First-principles data

CuLaO<sub>2</sub> (P6<sub>3</sub>/mmc, No. 194) was studied in TM, where its enthalpy of formation equals -2.28 eV/atom.

Sc3In3YN7 (R3m) was studied in PET-OMAD-S (machine-learned potential), where its enthalpy of formation equals -1.07 eV/atom.

AuCu4Ag (F-43m) was studied in HSE06, where its enthalpy of formation equals 0.02 eV/atom.

Within HSE06, MgPb2Sn2Te5 (Imm2) is found to have an enthalpy of formation of -0.47 eV/atom.

Within PET-MAD-S 1.6 (machine-learned potential), CuV<sub>2</sub> (Fmmm, No. 69) is found to have an enthalpy of formation of 0.03 eV/atom.

Within r2SCAN, Ca6PtAg (Amm2) is found to have an enthalpy of formation of -0.40 eV/atom.

TaWMo₂P₄ (Amm2) was studied in PET-OMat-S (machine-learned potential), where its enthalpy of formation equals -0.66 eV/atom.

CaBaSe<sub>2</sub>O<sub>6</sub> (R-3, No. 148) was studied in r2SCAN+D3(BJ), where its enthalpy of formation equals -2.03 eV/atom.